Computed values

According to rev-vdW-DF2, the Hf(NH2)F3 adsorbate on the Hf/N-terminated HfN(100) facet has a N-H bond length within the adsorbate of 1.02 Å.